1. In3GaSe4 in Pm, sheet, 1 layer: HSEsol (remark: doubtful) electron affinity χ 4.2 eV
2. BAlAsSb in R3m, (11-20) surface, 7.7 Å film: HSEsol electron affinity χ 4.2 eV